When an I atom (bonded to Si, and to W of the surface; one of 2 alike) of intact adsorbed SiH2I2 on bare W(110) (coverage 0.88 per nm²) is calculated with r²SCAN+rVV10 (remark: at best metastable, as a reacted form is lower), the length of the I–Si bond is 2.62 Å, the I–W bond length to the surface is 2.98 Å and the Δz above the uppermost heavy atom of the adsorbate-free surface is 3.1 Å.